First-principles data

Within DFT (PBE), PdLi2H4 (101) (I4/mmm, no. 139) (11.0 Å thin film) is found to have a surface energy of 0.19 J m⁻².

Sn2CuAu (010) (Imm2, no. 44) (5.3 Å thin film) was studied in DFT-LDA (remark: doubtful: it includes the strain energy of another functional's geometry), where its surface energy equals 1.41 J m⁻².

Within MACE-MPA-0 (machine-learned potential), Mo2AsP (100) (Pmn2_1, no. 31) (8.3 Å thin film) is found to have a surface energy of 1.80 J m⁻².

CuRbBr3 (010) (Pbcn, no. 60) (18.3 Å thin film) was studied in DFT (r2SCAN) (remark: not the ground state; doubtful: it includes the strain energy of another functional's geometry), where its surface energy equals 0.10 J m⁻².